First-principles data

Crystal  Method  Valence offset (film less substrate) [eV]  Conduction offset (film less substrate) [eV]
I-42m Ag2BaGeS4(100) on Pnma YF3(101)  r2SCAN+rVV10 with HSE06 band edges  5.73  -2.96